alpha-GaN, manganese-lithium pair (Mn_Ga–Li_i), charge 0, spin 5/2, about Cs symmetry, nucleus: Ga with 4 N at 1.93 to 1.96 Å, 3.14 Å from the atom with the most spin, mean of 2 alike by DD-PBE0 on HSE06 geometries (remark: the isotropic part lacks core polarization) => isotropic ⁶⁹Ga hyperfine coupling a 7.10 MHz, axial ⁶⁹Ga hyperfine coupling b (A∥ = a + 2b) 0.59 MHz
beta-Ga2O3 (space group No. 12), calcium atom occupying a gallium lattice site (CaGa), charge 0, spin 1/2, on the Ga site with 6 O at a mean 2.00 Å, about C1 symmetry, nucleus: Ga with 6 O at 1.94 to 2.07 Å, 2.07 Å from the atom with the most spin by DD-PBE0 on HSE06 geometries (remark: the isotropic part lacks core polarization) => isotropic ⁶⁹Ga hyperfine coupling a -43.5 MHz, axial ⁶⁹Ga hyperfine coupling b (A∥ = a + 2b) -0.50 MHz